Calculated properties

ReIr3 [P63/mmc]; PBEsol; lattice constant a 5.471 Å; lattice constant c 4.353 Å; density 22.45 g/cm³; mean distance to the nearest neighbour 2.687 Å